DFT results

Calculations on an O atom (neighbours Ga at 1.86 Å (which has 4 O), Zn at 1.94 Å (4 O), Zn at 2.06 Å (4 O), Zn at 2.09 Å (5 O); 2.32 Å from the defect) at an O vacancy (charge +2; the missing O was bonded to 1 In and 3 Zn; nearest metals Zn at 2.1 Å, In at 2.2 Å, Zn at 2.7 Å, Zn at 2.8 Å and Ga at 3.3 Å) in amorphous InGaZnO4 with a low mass density of 5.53 g cm⁻³ with HSE06 on r2SCAN geometries (remark: such values missed their lab check; a learned potential made the glass) yield a quadrupole coupling C_Q of ¹⁷O of -3.15 MHz and a field-gradient asymmetry η of 0.64.